First-principles data

antiperovskite GeOSr3(100) surface (space group Pnma, No. 62), thickness t = 14.2 Å by HSE → calculated E_gap 0.32 eV
monoclinic GdPtAl4Ge2 (gadolinium platinum aluminum germanide) (space group C2/m, No. 12) by HSE → calculated E_gap 0.00 eV
monoclinic intermetallic Ca2LaCu4Ga2(110) surface (space group C2/m, No. 12), thickness t = 7.8 Å by r²SCAN → electron work function 3.18 eV
tetragonal Rb2SrSnTe4 (rubidium strontium tin telluride) (space group I-42m, No. 121), (001) slab, thickness t = 8.0 Å by GGA-PBEsol → E_vac − E_CBM 4.22 eV
monoclinic AsGa4InP4(010) surface (space group Cm, No. 8), thickness t = 3.9 Å by HSE → mean nearest-neighbour distance 2.324 angstrom, slab thickness between the outermost nuclei 2.919 angstrom, closest atom–atom distance 2.285 angstrom
tetragonal intermetallic IrIn2(101) surface (space group I4/mcm, No. 140), thickness t = 12.8 Å by GAM (remark: doubtful: it includes the strain energy of another functional's geometry) → γ_surf 0.95 J/m^2
MgCd4S3Se2 (space group Cm), Bi substituting for Cd (next to 4 Se), 1 in 12 by GGA-PBEsol (remark: doubtful) → energy of substitution 2.15 eV
beta-MgMoO4, Mn incorporated on the Mo sublattice (Mn_{Mo}) (site 2 of 2), 1/4 substitution by HSE → calculated highest occupied to lowest unoccupied eigenvalue gap 2.151 eV, net spin magnetisation per cell 1 μ_B, largest local spin magnetic moment μ_spin 0.899 μ_B
scheelite-type LuO4V, Cu incorporated on the vanadium sublattice (Cu_{V}), 1/4 substitution by GGA-PBEsol → net spin magnetisation per cell 2 μ_B, largest local spin magnetic moment μ_spin 0.519 μ_B
B11 AgTi (space group P4/nmm, No. 129), Hf incorporated on the Ti sublattice (Hf_{Ti}), 1/16 substitution by MACE-MPA-0 (machine-learned potential) → energy of substitution 0.01 eV
monoclinic O3SrTe (space group P21/c, No. 14), Ga incorporated on the Te sublattice (Ga_{Te}), 1/8 substitution by r²SCAN → energy of substitution 0.63 eV
trigonal CsK2O8P2Sc (space group P-3m1, No. 164), neutral K vacancy defect (Vac_{K}), 28-atom host supercell by GGA-PBEsol → net spin magnetisation per cell 1 μ_B, largest local spin magnetic moment μ_spin 0.118 μ_B
trigonal Cd5S2Se4Zn(10-10) surface (space group P31m, No. 157), thickness t = 18.9 Å by r²SCAN → γ_surf 0.38 J/m^2
rhombohedral CdZnIn4O8 (cadmium zinc indium oxide) (space group R3m, No. 160), neutral Zn vacancy defect (Vac_{Zn}), relative to the pure elements, supercell of 56 atoms by PBEsol+D3(BJ) (remark: doubtful: it includes the strain energy of another functional's geometry) → defect formation enthalpy ΔHf 6.30 eV
cubic intermetallic Ta3Al (space group Pm-3n, No. 223), Nb incorporated on the Ta sublattice (Nb_{Ta}), 1/24 substitution by r²SCAN → energy of substitution -0.11 eV
tetragonal SrIrCoB2 (strontium iridium cobalt boride) (space group I-4m2, No. 119), (100) slab, thickness t = 5.6 Å by GGA-PBEsol → γ_surf 2.16 J/m^2
2H-NbSe2 by HSE06+D3(BJ) (remark: doubtful: the average over energy may be far from the value at the Fermi level itself, and can even change the other way) → DOS within ~0.4 eV of EF 0.632 states/eV per atom
orthorhombic intermetallic Nb8Pd (space group Fmmm, No. 69) by PET-OMAD-S (machine-learned potential) (remark: without LO-TO splitting) → highest phonon wavenumber at q = 0 (without LO–TO splitting) 196 cm⁻¹
rhombohedral intermetallic IrCu3(11-20) surface (space group R-3m, No. 166), thickness t = 7.8 Å by r²SCAN (remark: doubtful) → DOS within ~0.2 eV of EF 0.576 states/eV per atom
trigonal BaCa2P2 (barium calcium phosphide) (space group P-3m1, No. 164), (10-11) slab, thickness t = 14.5 Å by HISS → IP 3.76 eV
orthorhombic YSc3Sb4 (yttrium scandium antimonide) (space group Cmmm, No. 65), Ca incorporated on the Sc sublattice (Ca_{Sc}) (site 1 of 2), 1/12 substitution by MACE-MPA-0 (machine-learned potential) → energy of substitution 0.52 eV
orthorhombic intermetallic Co3Cu2Al8(110) surface (space group Cmmm, No. 65), thickness t = 19.6 Å by HSE → electron work function 4.19 eV
cubic Tl2ReCl6 (thallium rhenium chloride) (space group Fm-3m, No. 225), (111) slab, thickness t = 16.9 Å by HSE (remark: not the ground state) → IP 6.81 eV
monoclinic BiGeTe3 (space group P21/m, No. 11) by r²SCAN+rVV10 → V/N 31.1 Å3/atom